DFT results

In experiments on Si0.5Ge0.5 (alloy, amorphous), the optical gap is 1.43 eV (film, hydrogenated a-Si,Ge:H, about 50 at.% Ge, magnetron sputtered, Tauc plot).
Task: estimate the GFN1-xTB (tight binding) result for wurtzite SiGe.
Answer: calculated band gap 0.5 eV

Task: estimate the r²SCAN0 result for a (11$\bar{2}$0)-oriented surface of In$_{2}$GaAl$_{2}$P$_{5}$ (R3m) (8.0 Å thick film).
Answer: calculated band gap 2.9 eV

Experiment gives bulk PdCu3 (Fm-3m) a band gap of 0 eV (a metal, no gap).
Task: estimate the PBE result for a (1 1 1)-oriented surface of L12 PdCu$_{3}$ (4.2 Å thick film).
Answer: calculated band gap 0.0 eV

Q: What does PBEsol give for InGaNSb (Cm)?
A: The calculated band gap is 0.0 eV.